DFT results

## Ni2AlAs (space group Pmn21)
RPBE results
density of states within about 0.2 eV of the Fermi level: 0.315 states/eV per atom

## TaP (space group P-6m2)
PBEsol results
density of states within about 0.2 eV of the Fermi level: 0.147 states/eV per atom
shear modulus (Hill average): 134.0 GPa
Young's modulus (Hill average): 333.2 GPa
elastic constant C11: 310.2 GPa
elastic constant C12: 125.1 GPa
elastic constant C13: 170.1 GPa

## AgInSe2 (space group P4/mmm)
LDA results
density of states within about 0.2 eV of the Fermi level: 0.369 states/eV per atom

## ZrNiSi4 (space group R-3m)
PBEsol results
density of states within about 0.2 eV of the Fermi level: 0.273 states/eV per atom

## AlGa (space group Pnma)
r²SCAN+rVV10 results
remark: doubtful
density of states within about 0.2 eV of the Fermi level: 0.307 states/eV per atom

## Ag3In3Sn2 (space group #6)
LDA results
density of states within about 0.2 eV of the Fermi level: 0.363 states/eV per atom

## AuIn4 (space group #139)
PBEsol results
density of states within about 0.2 eV of the Fermi level: 0.411 states/eV per atom

## MnAg2Sn (space group Fm-3m)
PBEsol results
density of states within about 0.2 eV of the Fermi level: 0.335 states/eV per atom
mean Fermi velocity: 6.999 10⁵ m/s
spin polarisation near the Fermi level: -36.95 %
largest spin moment on one atom: 3.866 μB

## rock-salt LuS, -2% isotropic strain within the (110) plane
PBE+D3(BJ) results
remark: doubtful: the k-mesh, or the interpolation on it, may be too coarse
density of states within about 0.2 eV of the Fermi level: 0.384 states/eV per atom
mean Fermi velocity: 9.679 10⁵ m/s

## TeSe (space group #123), uniaxial [110] strain of -2.25%, laterally clamped
LAK results
density of states within about 0.2 eV of the Fermi level: 0.542 states/eV per atom
mean Fermi velocity: 14.02 10⁵ m/s

## CaOsO3 (space group #140)
LDA results
density of states within about 0.2 eV of the Fermi level: 0.561 states/eV per atom

## Li3NiC4 (space group #71), in the unit cell of Sc3NiC4
PBE results
density of states within about 0.2 eV of the Fermi level: 0.127 states/eV per atom